Calculations on Ti2W intermetallic (I4/mmm, #139) ((001) in-plane biaxial strain of +1.5%) with vdW-DF2 yield a lowest q = 0 optical phonon frequency ν_opt (minus sign if imaginary) of 153.3 1/cm.

With SevenNet-l3i5 (machine-learned potential), we obtain for SrMn2Sb2 (P-3m1) (-2% biaxial strain in the (0001) plane) (remark: not the ground state) a lowest q = 0 optical phonon frequency ν_opt (minus sign if imaginary) of 54.79 1/cm.

Calculations on CaMgSe2 (calcium magnesium selenide) (R-3m, #166) with AM05 yield a lowest q = 0 optical phonon frequency ν_opt (minus sign if imaginary) of 116.8 1/cm.

Calculations on CdSc2InN (cadmium scandium indium nitride) (P4/mmm, #123) with HSE06 hybrid DFT yield a lowest q = 0 optical phonon frequency ν_opt (minus sign if imaginary) of 73.02 1/cm.

Calculations on Na2CuAsS4 (I-42m, #121) with DFT (PBEsol) yield a lowest q = 0 optical phonon frequency ν_opt (minus sign if imaginary) of 72.86 1/cm.

With MACE-MPA-0 (machine-learned potential), we obtain for MgCdZn2Se2S2 (C2, #5) a lowest q = 0 optical phonon frequency ν_opt (minus sign if imaginary) of 62.64 1/cm.

Calculations on ScNi4Ag intermetallic (F-43m, #216) with PET-OMat-S (machine-learned potential) yield a lowest q = 0 optical phonon frequency ν_opt (minus sign if imaginary) of 120.8 1/cm.

With r2SCAN meta-GGA, we obtain for ordered SnS0.5Te0.5 (R-3m, #166) (keeping the Pb2STe lattice) a lowest q = 0 optical phonon frequency ν_opt (minus sign if imaginary) of -112.4 1/cm.